- a C vacancy near the interface of SiO2 on 4H-SiC(1-100), 2.1 Å into the 4H-SiC from interface 2, at a site bonded to 4 Si: DFT-HSE06 (remark: one site in one model; this method missed its lab check; includes rebonding) vertical charge transition level (charge -1 to -2) above the valence-band maximum of 4H-SiC 3.59 eV, E_relax after vertical transition (-1 → -2) 0.69 eV, vertical charge transition level (charge -2 to -1) above the valence-band maximum of 4H-SiC 2.32 eV, E_relax after vertical transition (-2 → -1) 0.59 eV, configuration coordinate displacement ΔQ for the -1/-2 transition 3.2 amu^½ Å